Computed values

Calculations on GeH4 adsorbed on Mo(110), with half a layer of O in threefold hollows (2×1) (coverage 0.89 per nm², intact) with rev-vdW-DF2 (remark: not checked against measurements; at best metastable, as a reacted form is lower in r2SCAN+rVV10) yield an energy of adsorption, negative when adsorption is favorable of -0.41 eV. Calculations on bis(acetylacetonato)dioxomolybdenum adsorbed on AlN(0001) with 3/4 ML NH2 and 1/4 ML NH3 on the top-layer Al atoms (surface cell area 1.00 nm², p = 10 Pa) with transition-state theory on optB88-vdW//r2SCAN+rVV10 (remark: not checked against measurements; crowded by its periodic images; the polar slab has an unscreened field) yield a log10 θeq of the intact molecule at 250 °C, neglecting reactions of -4.2. With r2SCAN+rVV10, we obtain for polar orthorhombic (Pca21) HfO2 with Y on 12.5% of the cation sites and Nb on 12.5% of the cation sites (σ = 0, one Hf24Y4Nb4O64 SQS supercell, coherent polarization reversal with polar/spacer layer exchange) a mean anion displacement between the two polarization states, relative to the cations of 0.565 angstrom and an effective anion charge averaged over the switching path of -1.96 e. Calculations on C2H5* dissociation into CH3* and CH2* on Ru(10-11) with RPBE//rev-vdW-DF2 yield an activation barrier relative to the adsorbed reactant of 0.97 eV.